Relaxed structures from a DFT study of B on Si's site next to Hf on Si's site in SiO2 (P3221)

They can include metastable forms and reference structures, such as a clean host or a free molecule. Learned potentials proposed many of the starting structures, and made any amorphous part.

A periodic cell (BHfO192Si94, net moment 1 μB), relaxed in r2SCAN:
288
Lattice="-12.2978 4.2601 -10.8319 2.4596 12.7802 -10.8319 2.4596 -4.2601 -16.2478" pbc="T T T"
O -6.018 11.642 -34.971
Si -3.607 10.767 -32.501
O -7.004 11.027 -31.879
O -2.143 11.013 -31.871
O -4.58 10.256 -31.315
Si -8.553 6.277 -30.691
Si -6.042 10.513 -30.685
Si -1.167 10.488 -30.694
O -1.701 9.095 -30.079
O -9.079 4.898 -30.045
O -6.59 9.139 -30.04
O -8.489 7.402 -29.533
O -3.567 7.364 -29.48
O -5.985 11.635 -29.523
Si -7.541 8.531 -28.881
Si -2.627 8.528 -28.878
Si -5.065 12.793 -28.883
O -6.013 5.412 -28.267
O -8.472 9.688 -28.257
O -3.557 9.699 -28.275
O 1.385 9.669 -28.214
O -9.05 3.645 -27.73
O -6.633 7.895 -27.702
O -1.69 7.966 -27.684
O -4.142 12.192 -27.701
Si -8.53 2.257 -27.098
Si -6.061 6.516 -27.089
Si -8.606 10.788 -27.079
Si -3.639 10.79 -27.085
Si -1.148 6.595 -27.029
O -4.587 6.771 -26.482
O -7.075 2.489 -26.449
O -9.467 6.638 -26.382
O 0.31 6.839 -26.388
O -7.174 11.024 -26.374
O -2.19 11.012 -26.413
O -4.676 10.27 -25.963
O -9.541 1.755 -25.941
O -6.995 5.973 -25.886
O -2.14 6.08 -25.86
O 0.289 10.303 -25.903
O -7.082 14.535 -25.928
Si -6.072 1.991 -25.284
Si -3.627 6.285 -25.276
Si 1.31 6.269 -25.252
Si -6.109 10.523 -25.269
Si -1.177 10.507 -25.262
Si -8.542 14.779 -25.285
Si -8.45 6.174 -25.224
O 3.215 9.144 -24.683
O -9.097 13.398 -24.669
O -6.592 0.61 -24.635
O -8.968 4.791 -24.584
O -4.147 4.895 -24.645
O 0.747 4.891 -24.628
O -6.604 9.135 -24.615
O -1.688 9.111 -24.634
O -4.099 13.416 -24.626
O -6.005 3.116 -24.125
O -1.136 3.138 -24.094
O -8.396 7.294 -24.064
O -3.616 7.405 -24.11
O 1.418 7.352 -24.058
O -5.977 11.644 -24.112
O -1.124 11.603 -24.073
Si -7.534 -0.008 -23.477
Si -5.072 4.261 -23.482
Si -0.182 4.271 -23.457
Si -2.658 8.534 -23.475
Si 2.338 8.538 -23.472
Si -5.049 12.797 -23.475
Si -9.965 4.233 -23.441
Si -7.503 8.482 -23.444
O -3.631 1.112 -22.874
O 3.865 5.448 -22.857
O -3.572 9.708 -22.858
O -6.004 13.939 -22.854
O -8.458 1.143 -22.825
O -6.007 5.392 -22.814
O -1.108 5.419 -22.796
O -8.49 9.577 -22.804
O 1.391 9.666 -22.816
O -9.211 12.049 -22.435
O -6.611 -0.637 -22.307
O -4.13 3.634 -22.327
O 0.753 3.639 -22.301
O -6.529 7.91 -22.288
O -1.759 7.914 -22.285
O 3.345 7.974 -22.339
O -4.119 12.199 -22.292
O -9.066 3.633 -22.244
Si -3.633 2.231 -21.71
Si -6.035 6.515 -21.651
Si -1.143 6.566 -21.661
Si 3.836 6.578 -21.702
Si -8.604 10.751 -21.705
Si -3.636 10.795 -21.663
Si 1.306 10.783 -21.651
Si -6.064 15.053 -21.684
Si -8.522 2.243 -21.642
Si 1.277 2.26 -21.65
O -2.14 2.404 -21.131
O 0.345 6.889 -21.127
O -7.149 11.066 -21.069
O -9.536 15.222 -21.055
O -7.06 2.493 -21.011
O 2.745 2.507 -21.03
O -4.554 6.72 -21.038
O -9.518 6.752 -21.027
O -2.187 10.969 -20.979
O -9.523 1.737 -20.481
O -4.598 1.757 -20.505
O 0.296 1.765 -20.46
O -7.041 6.047 -20.475
O 2.814 6.13 -20.538
O -9.571 10.278 -20.5
O -4.682 10.296 -20.539
O 0.299 10.274 -20.491
O -7.061 14.552 -20.514
O -2.065 6.064 -20.413
Si 1.339 6.384 -19.953
Si -1.214 1.904 -19.905
Si -6.05 2.002 -19.851
Si -8.516 6.265 -19.855
Si -6.144 10.549 -19.909
Si -8.527 14.769 -19.878
Si -3.571 6.268 -19.841
Si -1.154 10.501 -19.827
O -1.715 0.489 -19.309
O 0.765 5.018 -19.337
O -6.66 9.164 -19.265
O -4.15 13.377 -19.255
O -6.573 0.621 -19.206
O -9.024 4.878 -19.211
O -4.071 4.874 -19.207
O 3.249 9.168 -19.203
O -9.024 13.381 -19.226
O -1.633 9.118 -19.141
O 1.35 7.462 -18.75
O -3.584 -1.207 -18.663
O 1.358 -1.13 -18.696
O -1.297 2.99 -18.713
O -10.91 3.141 -18.696
O -5.962 3.125 -18.692
O -8.48 7.38 -18.685
O -3.56 7.405 -18.693
O -1.091 11.64 -18.682
O -6.055 11.652 -18.731
Si -2.625 -0.047 -18.082
Si -7.538 8.531 -18.065
Si 2.289 8.569 -18.055
Si -9.983 12.791 -18.067
Si -5.088 12.769 -18.087
Si 2.297 0.009 -18.046
Si -9.971 4.277 -18.047
Si -5.017 4.26 -18.045
Si -2.584 8.48 -18
Hf -0.353 4.439 -17.895
O -3.53 1.131 -17.454
O 1.365 1.14 -17.372
O -8.471 1.16 -17.43
O -10.914 5.423 -17.417
O -5.95 5.404 -17.404
O -8.466 9.663 -17.39
O 1.353 9.711 -17.411
O -6.005 13.917 -17.425
O -3.49 9.617 -17.318
O -1.755 5.686 -17.12
O -1.683 -0.614 -16.9
O -4.075 3.63 -16.891
O -9.046 3.658 -16.875
O -6.56 7.915 -16.935
O 3.203 7.924 -16.892
O -4.149 12.131 -16.938
O -9.071 12.165 -16.889
O 0.758 12.201 -16.861
O -1.629 7.811 -16.844
O 0.805 3.603 -16.625
Si -3.567 2.231 -16.271
Si -10.995 6.539 -16.251
Si -6.041 6.544 -16.26
Si -1.159 -1.983 -16.232
Si -8.529 2.264 -16.249
Si -8.542 10.79 -16.236
Si -3.609 10.796 -16.22
Si 1.287 10.815 -16.232
Si 1.345 2.177 -16.128
B -1.324 6.591 -16.036
O 0.107 6.488 -15.816
O 0.297 -1.711 -15.595
O -7.06 2.484 -15.619
O -2.086 2.46 -15.645
O -9.536 6.78 -15.61
O -4.588 6.798 -15.611
O -7.086 11.044 -15.588
O -2.161 11.086 -15.579
O 2.753 11.053 -15.604
O 2.611 6.015 -15.17
O -4.576 1.742 -15.109
O -7.064 6.051 -15.108
O -9.549 10.294 -15.074
O -4.621 10.318 -15.057
O 0.284 10.297 -15.071
O 0.344 1.627 -14.979
O -2.075 6.358 -14.867
Si 1.121 6.241 -14.575
Si 1.307 -2.25 -14.454
Si -6.035 2.005 -14.464
Si -8.525 6.265 -14.459
Si -1.138 1.944 -14.423
Si -3.608 6.385 -14.391
Si -6.087 10.532 -14.424
Si -1.171 10.548 -14.417
O -1.731 0.579 -13.811
O -9.046 4.872 -13.831
O 0.724 4.904 -13.764
O -4.067 4.954 -13.787
O -6.605 9.132 -13.817
O -1.737 9.177 -13.791
O 1.192 7.471 -13.507
O 1.396 -1.167 -13.258
O -10.913 3.106 -13.279
O -1.1 3.081 -13.275
O -5.941 3.155 -13.336
O -8.466 7.366 -13.277
O -3.706 7.493 -13.212
O -1.089 11.652 -13.245
Si -9.979 4.263 -12.658
Si -5.021 4.295 -12.66
Si 2.189 8.494 -12.75
Si -2.645 -0.022 -12.623
Si -0.19 4.245 -12.617
Si -7.534 8.519 -12.645
Si -2.662 8.568 -12.611
Si -0.139 12.792 -12.619
O -3.57 1.137 -11.996
O 1.398 1.14 -12.006
O -10.919 5.408 -12.024
O -5.988 5.414 -12.014
O 1.312 9.65 -12.038
O -1.149 5.351 -11.941
O -3.537 9.74 -11.94
O -1.695 -0.62 -11.461
O 0.773 3.627 -11.472
O -9.042 3.661 -11.486
O -4.114 3.652 -11.484
O -6.607 7.912 -11.47
O -1.718 7.888 -11.49
O 0.804 12.161 -11.47
Si 1.292 10.752 -10.854
Si -3.608 2.265 -10.839
Si 1.317 2.252 -10.834
Si -6.074 6.525 -10.844
Si -1.193 6.517 -10.825
O 0.307 -1.743 -10.183
O -7.059 2.5 -10.22
O -2.141 2.486 -10.206
O -4.622 6.771 -10.188
O 0.277 6.775 -10.21
O 0.318 1.745 -9.666
O -4.604 1.765 -9.668
O -7.076 6.008 -9.684
O 0.291 10.263 -9.68
O -2.168 6.049 -9.623
Si 1.317 -2.241 -9.022
Si -6.074 1.984 -9.048
Si -1.146 1.99 -9.032
Si -3.639 6.274 -9.007
Si 1.27 6.281 -9.033
O -1.678 0.612 -8.385
O -4.161 4.883 -8.378
O 0.739 4.908 -8.38
O -6.02 3.086 -7.87
O -1.093 3.11 -7.867
O 1.352 7.409 -7.877
Si -2.623 0.016 -7.217
Si -5.105 4.247 -7.231
Si -0.178 4.268 -7.216
O -3.565 1.168 -6.597
O -1.131 5.391 -6.558
O 0.774 3.66 -6.06
O -4.178 3.652 -6.046
Si -3.633 2.27 -5.415
O -2.17 2.51 -4.779
O 0.296 1.777 -4.258
O -4.618 1.745 -4.244
Si -1.164 2.013 -3.615
O -1.68 0.629 -2.965

A periodic cell (BHfO192Si94, charge -1), relaxed in r2SCAN:
288
Lattice="-12.2978 4.2601 -10.8319 2.4596 12.7802 -10.8319 2.4596 -4.2601 -16.2478" pbc="T T T"
O -5.999 11.644 -34.957
Si -3.613 10.77 -32.503
O -7.013 11.028 -31.887
O -2.15 11.001 -31.867
O -7.1 6.043 -31.325
O -4.593 10.25 -31.326
Si -8.56 6.283 -30.683
Si -6.054 10.515 -30.692
Si -1.169 10.469 -30.697
O -1.7 9.074 -30.087
O -9.074 4.899 -30.038
O -6.604 9.15 -30.035
O -3.561 7.345 -29.488
O -8.488 7.403 -29.523
O -5.986 11.643 -29.538
Si -7.547 8.537 -28.868
Si -2.62 8.507 -28.884
Si -5.063 12.793 -28.889
O -6.009 5.405 -28.257
O -3.547 9.678 -28.274
O -8.474 9.681 -28.225
O 1.372 9.663 -28.224
O -9.048 3.642 -27.729
O -6.621 7.894 -27.706
O -1.681 7.939 -27.696
O -9.073 12.19 -27.733
O -4.139 12.177 -27.716
Si -8.531 2.256 -27.094
Si -6.054 6.518 -27.086
Si -8.614 10.797 -27.059
Si -3.634 10.778 -27.093
Si -1.146 6.562 -27.045
O -4.578 6.772 -26.484
O -7.076 2.491 -26.444
O -9.457 6.647 -26.374
O 0.316 6.804 -26.409
O -7.17 11.027 -26.365
O -2.188 11.011 -26.419
O -4.673 10.264 -25.97
O -9.542 1.755 -25.937
O -6.986 5.985 -25.875
O -2.134 6.07 -25.863
O 0.29 10.301 -25.909
O -7.076 14.543 -25.923
Si -6.067 2.003 -25.28
Si -3.618 6.285 -25.277
Si 1.311 6.264 -25.255
Si -6.104 10.518 -25.268
Si -1.174 10.51 -25.266
Si -8.542 14.773 -25.283
Si -8.444 6.187 -25.216
O 3.213 9.152 -24.677
O -9.079 13.392 -24.655
O -6.583 0.623 -24.623
O -8.956 4.8 -24.575
O -4.145 4.899 -24.647
O 0.763 4.888 -24.616
O -6.593 9.128 -24.613
O -1.688 9.116 -24.641
O -4.093 13.408 -24.622
O -6.007 3.135 -24.127
O -1.138 3.148 -24.108
O -3.605 7.405 -24.112
O 1.402 7.368 -24.078
O -5.958 11.629 -24.103
O -1.118 11.608 -24.08
O -8.388 7.302 -24.049
Si -7.525 0.002 -23.466
Si -5.062 4.269 -23.476
Si -0.184 4.273 -23.455
Si -2.648 8.535 -23.474
Si 2.326 8.541 -23.474
Si -5.032 12.784 -23.466
Si -9.965 4.242 -23.444
Si -7.49 8.489 -23.432
O -3.668 1.086 -22.892
O 3.857 5.449 -22.861
O -3.566 9.705 -22.856
O -8.459 1.15 -22.824
O -5.972 5.406 -22.785
O -1.105 5.425 -22.803
O -8.462 9.599 -22.794
O 1.383 9.671 -22.818
O -5.996 13.922 -22.848
O -9.163 12.085 -22.39
O -6.608 -0.62 -22.29
O -4.117 3.618 -22.34
O 0.739 3.627 -22.298
O -6.516 7.917 -22.276
O -1.74 7.921 -22.294
O 3.33 7.969 -22.345
O -4.099 12.192 -22.284
O -9.074 3.634 -22.244
Si -3.637 2.208 -21.729
Si -1.138 6.568 -21.657
Si 3.82 6.575 -21.7
Si -8.584 10.762 -21.683
Si -6.065 15.041 -21.687
Si -8.526 2.249 -21.639
Si 1.259 2.257 -21.629
Si -6.016 6.531 -21.62
Si -3.624 10.782 -21.65
Si 1.3 10.779 -21.641
O -2.132 2.341 -21.186
O 0.351 6.888 -21.128
O -7.062 2.498 -21.012
O 2.731 2.509 -21.016
O -9.522 6.771 -21.036
O -4.558 6.757 -20.974
O -2.178 10.937 -20.961
O -7.138 11.069 -21.027
O -9.537 15.268 -21.034
O -9.524 1.739 -20.478
O -4.6 1.753 -20.515
O -7.052 6.052 -20.474
O 2.809 6.12 -20.537
O -9.569 10.274 -20.498
O -4.68 10.288 -20.537
O 0.306 10.265 -20.479
O -7.068 14.549 -20.52
O 0.282 1.759 -20.44
O -2.077 6.066 -20.434
Si -1.246 1.875 -19.912
Si -6.047 2.01 -19.853
Si -8.528 6.275 -19.861
Si 1.324 6.349 -19.945
Si -6.126 10.539 -19.879
Si -8.526 14.782 -19.873
Si -3.546 6.3 -19.787
Si -1.147 10.473 -19.797
O 0.766 4.971 -19.374
O -1.737 0.439 -19.341
O -4.147 13.363 -19.25
O -6.573 0.63 -19.207
O -9.044 4.888 -19.22
O -4.066 4.893 -19.19
O -6.653 9.154 -19.246
O 3.246 9.159 -19.21
O -9.032 13.393 -19.23
O -1.595 9.105 -19.089
O -3.594 -1.238 -18.655
O 1.356 -1.118 -18.689
O -1.416 2.938 -18.731
O -10.913 3.137 -18.695
O -5.954 3.135 -18.703
O -8.494 7.385 -18.686
O 1.363 7.436 -18.749
O -6.035 11.638 -18.696
O -1.08 11.652 -18.691
O -3.514 7.419 -18.637
Si -2.636 -0.065 -18.093
Si -7.543 8.524 -18.053
Si 2.286 8.55 -18.058
Si -9.988 12.797 -18.07
Si -5.083 12.777 -18.067
Si 2.296 0.019 -18.037
Si -9.974 4.275 -18.049
Si -5.007 4.265 -18.039
Hf -0.395 4.387 -17.923
Si -2.555 8.509 -17.902
O -3.546 1.108 -17.463
O -8.469 1.153 -17.424
O 1.378 1.154 -17.36
O -10.916 5.414 -17.405
O -5.96 5.392 -17.394
O -8.472 9.662 -17.387
O -3.544 9.722 -17.439
O 1.363 9.709 -17.424
O -6.016 13.942 -17.448
O -1.515 5.732 -17.224
O -1.683 -0.619 -16.91
O -4.087 3.61 -16.885
O -9.037 3.654 -16.886
O -6.582 7.9 -16.918
O -9.072 12.169 -16.896
O -4.162 12.193 -16.879
O 0.778 12.199 -16.87
O 0.806 3.622 -16.605
O -1.744 8.009 -16.628
Si -3.564 2.213 -16.281
Si -3.621 10.801 -16.251
Si -1.161 -1.987 -16.242
Si -8.525 2.262 -16.249
Si -10.997 6.537 -16.246
Si -6.039 6.532 -16.249
Si -8.548 10.793 -16.238
Si 1.291 10.803 -16.24
Si 1.348 2.206 -16.122
B -1.31 6.689 -16.148
O 0.136 6.724 -15.782
O -2.083 2.415 -15.656
O 0.297 -1.72 -15.606
O -7.055 2.475 -15.619
O -9.539 6.781 -15.604
O -4.597 6.79 -15.602
O -7.095 11.049 -15.588
O 2.758 11.038 -15.608
O -2.174 11.061 -15.588
O -4.573 1.722 -15.113
O -7.071 6.037 -15.101
O 2.61 6.059 -15.135
O -4.631 10.298 -15.088
O 0.293 10.306 -15.073
O 0.361 1.624 -14.972
O -2.059 6.258 -14.96
Si 1.095 6.315 -14.581
Si 1.303 -2.245 -14.457
Si -6.026 1.997 -14.465
Si -8.527 6.261 -14.455
Si -1.127 1.938 -14.429
Si -3.549 6.35 -14.44
Si -6.085 10.52 -14.44
Si -1.173 10.527 -14.437
O -1.704 0.57 -13.799
O -9.056 4.87 -13.831
O -4.063 4.937 -13.802
O 0.679 4.945 -13.813
O -6.618 9.126 -13.829
O -1.703 9.175 -13.754
O 1.221 7.459 -13.414
O 1.396 -1.154 -13.27
O -10.921 3.105 -13.279
O -5.938 3.146 -13.336
O -1.103 3.08 -13.286
O -8.47 7.36 -13.27
O -1.093 11.657 -13.276
O -3.658 7.451 -13.24
Si -9.983 4.257 -12.657
Si -5.015 4.296 -12.675
Si -0.197 4.266 -12.658
Si 2.22 8.5 -12.713
Si -2.635 -0.022 -12.624
Si -7.534 8.515 -12.647
Si -2.652 8.54 -12.618
Si -0.151 12.786 -12.631
O -3.561 1.143 -12.009
O 1.398 1.146 -12.008
O -10.918 5.402 -12.014
O -5.991 5.407 -12.02
O 1.348 9.67 -12.016
O -1.159 5.343 -11.937
O -3.555 9.701 -11.948
O -9.039 3.649 -11.493
O 0.789 3.647 -11.523
O -4.124 3.653 -11.484
O -6.597 7.909 -11.479
O -1.724 7.883 -11.466
O 0.786 12.168 -11.468
O -1.704 -0.623 -11.448
Si 1.316 2.28 -10.857
Si -6.069 6.52 -10.853
Si -3.612 2.266 -10.847
Si -1.195 6.506 -10.822
Si 1.297 10.772 -10.842
O 0.308 -1.744 -10.186
O -7.062 2.487 -10.217
O -2.152 2.494 -10.202
O -4.617 6.76 -10.196
O 0.277 6.765 -10.208
O -4.607 1.748 -9.683
O 0.314 1.786 -9.684
O -7.074 6.018 -9.687
O 0.302 10.271 -9.667
O -2.164 6.034 -9.614
Si -6.072 1.965 -9.052
Si 1.311 -2.248 -9.02
Si -1.147 2.004 -9.036
Si -3.637 6.272 -9.009
Si 1.271 6.279 -9.033
O -1.657 0.619 -8.387
O -4.167 4.887 -8.372
O 0.738 4.911 -8.37
O -6.013 3.069 -7.878
O -1.098 3.119 -7.866
O 1.352 7.411 -7.882
Si -2.605 0.016 -7.222
Si -5.114 4.238 -7.236
Si -0.182 4.272 -7.208
O -3.544 1.172 -6.6
O -1.135 5.385 -6.539
O 0.775 3.655 -6.06
O -4.187 3.646 -6.05
Si -3.633 2.269 -5.416
O -2.176 2.521 -4.771
O -4.622 1.735 -4.252
O 0.291 1.785 -4.251
Si -1.168 2.024 -3.607
O -1.678 0.639 -2.958
